Calculated properties

formula	system	theory	remark	isotropic hyperfine coupling to arsenic-75 [MHz]	b(⁷⁵As) (anisotropic hf term, A∥ = a + 2b) [MHz]
cubic gallium arsenide	As-on-Ga antisite, charge +1, spin 1/2, about Td symmetry, nucleus: As with 4 As at 2.53 to 2.54 Å, part of the defect, 2.53 Å from the atom with the most spin	DD-PBE0 on HSE06 geometries	the isotropic part lacks core polarization	2627	0.00